## hexagonal TaNCl2 in P63/m, no. 176
r²SCAN+rVV10 results
average volume per atom: 24 Å3/atom

## monoclinic HfReO4(AsO4) in P21/m, no. 11
r²SCAN+rVV10 results
average volume per atom: 18 Å3/atom

## Sc2HfTiIr4 in I4/mmm, (110) surface
RPBE results
CO adsorption energy (RPBE): -1.68 eV

## CuGeAsTe in C2/m, (001) surface
r²SCAN+rVV10 results
remark: on (001), O next to Te, H to As
H2O dissociation barrier starting from the gas-phase molecule at the DFT level used: 1.14 eV
dissociation barrier of adsorbed H2O with the functional used in this calculation: 1.40 eV
E_TS for H2O dissociation with this run's functional: 1.14 eV
energy of H2O fragments coadsorbed on neighboring sites, in the trial's functional: 1.09 eV

## monoclinic Ag2SnSe3 in Cc, no. 9
DFT-r2SCAN results
net spin moment: 0.0 Bohr magnetons per atom

## Ca2OSe in Pmmn
DFT-r2SCAN results
average volume per atom: 20 Å3/atom

## CdGeO3 ilmenite in R-3, no. 148
DFT-r2SCAN results
bulk modulus B_0: 176 GPa

## monoclinic ZnSBr2 in C2, no. 5
DFT-r2SCAN results
average volume per atom: 31 Å3/atom

## Sc2Fe3Co in Cmcm
DFT-r2SCAN results
mean formation energy of a set of vacancies: 2.79 eV

## Tl2Ge4O9 in P63/m
DFT-r2SCAN results
net spin moment: 0.0 Bohr magnetons per atom

## rhombohedral Ti8VB18 in R-3m, no. 166
DFT-r2SCAN results
bulk modulus B_0: 264 GPa

## hexagonal V16N17 in P-6m2, no. 187
DFT-r2SCAN results
modulus of rigidity (G): 256 GPa
E: 618 GPa

## triclinic La11CuNb4O28 in P1, no. 1
DFT-r2SCAN results
average volume per atom: 15 Å3/atom

## tetragonal La4Cu4O4SeS3 in P4mm, no. 99
DFT-r2SCAN results
net spin moment: 0.0 Bohr magnetons per atom

## cubic Ta4Co8Ga3Al in Pm-3m, no. 221
DFT-r2SCAN results
root mean square Fermi velocity: 5.22 10⁵ m/s
intraband plasma frequency for a-axis polarisation: 3.20 eV
b-axis plasma frequency: 3.20 eV
plasma frequency along the c axis: 3.20 eV

## tetragonal Sr2Ho3Ir4Ge10 in P4/mbm, no. 127
DFT-r2SCAN results
average volume per atom: 20 Å3/atom

## monoclinic Zn23GaCr7TaN32 in Cm, no. 8
DFT-r2SCAN results
average volume per atom: 11 Å3/atom

## Mn2Au3 in P4132
DFT-r2SCAN results
enthalpy of formation: -0.2 eV/atom

## tetragonal KZr2OTe2 in P4/mmm, no. 123
r²SCAN+rVV10 results
modulus of rigidity (G): 21 GPa
E: 55 GPa

## trigonal TaPt9In2 in P-3m1, no. 164
DFT-r2SCAN results
enthalpy of formation: -0.6 eV/atom

## LiScSe2 in R-3m, neutral Se vacancy
DFT-r2SCAN results
change in net magnetic moment per vacancy: 1.07 μB

## cubic BaSnO3 in Pm-3m, no. 221
DFT-PBEsol results
modulus of rigidity (G): 97 GPa
E: 239 GPa
lab value: shear modulus = 99.9 GPa (cubic, ceramic, 298 K, about 95% dense), Young's modulus = 244 GPa (ceramic, 298 K, 95% dense)

## orthorhombic Sr2HfSe4 in Pbam, no. 55
r²SCAN+rVV10 results
net spin moment: 0.0 Bohr magnetons per atom

## Sb22Te3 in R3
r²SCAN+D4 results
average volume per atom: 32 Å3/atom

## hexagonal WMo3BC3 in P-6m2, no. 187
DFT-r2SCAN results
modulus of rigidity (G): 216 GPa
E: 536 GPa

## monoclinic Sr3GeI2(001) surface in C2/m, no. 12
DFT-r2SCAN results
surface energy per unit area: 0.3 J m-2

## hexagonal La3NTe in P63/mmc, no. 194
r²SCAN+rVV10 results
net spin moment: 0.0 Bohr magnetons per atom

## rhombohedral W13Mo3S31 in R3m, no. 160
r²SCAN+rVV10 results
density: 7.07 g/cc
energy above the lowest-energy combination of other phases: 38 meV/atom
cohesive energy: 5.62 eV/atom

## MgZn2O3 in Immm, (130) surface
DFT-r2SCAN results
surface energy per unit area: 0.9 J m-2

## monazite-type BiAsO4
an optimally tuned hybrid with spin-orbit coupling results
calculated bandgap energy: 4.9 eV

## U3Hf5C8 in C2/m
DFT-PBEsol results
average volume per atom: 13 Å3/atom

## monoclinic Al34(NH)4(NH2)N31 in Cm, no. 8
DFT-r2SCAN results
modulus of rigidity (G): 119 GPa
E: 296 GPa